DFT results

Formula  Symmetry  Case  Method  Remark  Result
Ga2Se3  I41md  Sb substituting for Se (3-fold site), 1 in 24  DFT-r2SCAN  -  a 7.123 Å; unit-cell parameter c 11.26 Å; mean distance between the dopant and its 3 nearest neighbours 2.627 Å; volume change per atom 1.372 %
CaAuGa  C2/m  (100) surface, 7.7 Å film  DFT-r2SCAN  -  ⟨d_NN⟩ 2.730 Å; distance between the top and bottom atomic planes of the slab 6.769 Å; smallest interatomic separation 2.571 Å
hexagonal ScInS2  P6_3/mmc  (11-20) face, 5.5 Å film  AM05  -  CBM depth below vacuum 3.0 eV
CaPd12Sn3  P4/mmm  Pb substituting for Sn (site 2 of 2), 1 in 6  r²SCAN+SOC  -  DOS within ~0.4 eV of E_F 0.489 states/eV per atom
Ba2IrO3  Immm  -  r²SCAN+rVV10  -  ΔE_f -2.2 eV atom⁻¹
tetragonal HfZrCN  P4mm  neutral N-on-C antisite (NC) (next to 4 Hf and 2 Zr), 48-atom cell  DFT-PBEsol  -  DOS within ~0.4 eV of E_F 0.239 states/eV per atom
orthorhombic Ba5Pd2Sn  Fmmm  K-on-Ba substitution (KBa) (site 3 of 3), 1 in 20  DFT-PBEsol  doubtful  ΔE_sub 0.7 eV
hexagonal WNi2  P6/mmm  (10-10) face, 7.0 Å film  DFT-PBEsol  -  E_surf 3.1 J m-2